We ran PET-MAD-S 1.6+D3(BJ) (machine-learned potential) on BiSF [P6₃mc, hexagonal] (in the BiSeF lattice) and found that its bulk modulus is 18 GPa.